Calculated properties

r²SCAN gives SrCdO2 in P3m1 a crystal density of 5.69 g cm⁻³, an energy relative to competing phases of 83 meV/atom and an E_coh of 4.18 eV atom⁻¹. r2SCAN+U predicts that NiO2 in #227 (temperature: 300) has a largest principal value of the r2SCAN+U BTE lattice thermal conductivity tensor at 300 K of 96.00 W/m·K, a r2SCAN+U BTE mean phonon thermal conductivity at 300 K neglecting phonon-isotope scattering of 106.66 W/m·K, a Γ_4ph/Γ_total of heat-carrying phonons at 300 K (r2SCAN+U, BTE) of 2.0 %, a phonon mean free path at 50% cumulative lattice thermal conductivity at 300 K (BTE, r2SCAN+U) of 198.7 nm, an a-axis lattice thermal conductivity κ_lat at 300 K (r2SCAN+U, phonon BTE) of 96.00 W/m·K and a lattice thermal conductivity along the b axis at 300 K (BTE, r2SCAN+U) of 96.00 W/m·K.